r2SCAN+rVV10 gives C at the CSL interface of Ir(111) with two graphene layers (1 solute atom/0.83 nm², supercell matching 13:16 surface cells, rotation θ = 13.9°, ε(graphene) = -0.5%, -0.5%) (remark: not checked against measurements; an idealized interface, with no sites tried inside the graphene; may not be fully relaxed) an EFS^seg, bulk Ir interstitial site to Ir fracture surface (negative if bound) of -2.44 eV.
r2SCAN gives C at the Σ3 (112)[1-10] symmetric tilt grain boundary in fcc Ir (one solute atom per 0.72 nm²) (remark: not checked against measurements) a ΔE_seg,FS from interstitial bulk Ir, minimum-energy site on either fracture surface, negative if bound of -2.57 eV.
r2SCAN predicts that C at the Ir(111)/β-Si3N4(0001) coincidence interface (solute coverage 1 atom per 1.60 nm², 25:3 coincidence cell, 30° rotation, Si3N4 strained 3.2% and 3.2%) (remark: not checked against measurements; an idealized interface, with no sites tried inside the Si3N4) has an EFS^seg, bulk Ir interstitial site to Ir fracture surface (negative if bound) of -2.34 eV.
r2SCAN gives N at the coincidence interface of Ir(111) with Ti(0001) (one solute atom per 1.02 nm², matched at 16:13 surface cells, rotated by 13.9°, Ti strained by 2.7% and 2.7%) (remark: not checked against measurements; an idealized interface, with no sites tried inside the Ti; the interface's composition is only metastable; a lower structure may exist; the conductor would break within itself first) a free-surface segregation energy from an interstitial site in bulk Ir (negative if bound) (solute on the Ti fracture surface) of -6.03 eV.
r2SCAN gives B at the Ir/TaN coincidence phase boundary, (111) plane of Ir against the Ta-terminated (0001) plane of WC-type TaN (solute coverage 1 atom per 1.02 nm², 16:13 coincidence cell, 13.9° rotation, TaN strained 2.7% and 2.7%) (remark: not checked against measurements; an idealized interface, with no sites tried inside the TaN; the host has moments that may be an artifact; the conductor would break within itself first) a fracture-surface segregation energy of an interstitial solute relative to bulk Ir, solute on the TaN side (negative if bound) of -1.30 eV.
r2SCAN predicts that H at the coincidence interface of Ir(111) with TiN(001) (one solute atom per 1.02 nm², matched at 16:11 surface cells, rotated by 4.3°, TiN strained by 3.6% and 0.3%) (remark: not checked against measurements; an idealized interface, with no sites tried inside the TiN) has a fracture-surface segregation energy of an interstitial solute relative to bulk Ir, solute on the TiN side (negative if bound) of -0.79 eV.
r2SCAN gives N at the coincidence interface of Ir(111) with N-terminated wurtzite AlN(000-1) (solute coverage 1 atom per 0.77 nm², 4:3 coincidence cell, 30° rotation, AlN strained 1% and 1%) (remark: not checked against measurements; an idealized interface, with no sites tried inside the AlN) an EFS^seg, bulk Ir interstitial site to Ir fracture surface (negative if bound) of -4.47 eV.